Task: estimate the r2SCAN on r2SCAN+rVV10 geometries result for the adsorbed product of the step CoCp(CO)2 → Co(C5H5)(CO)* + CO* on clean Cu(111) (1.14 nm⁻² coverage) (remark: not fully relaxed in its magnetic state; the product may have lower forms).
Answer: work function after adsorption 4.29 eV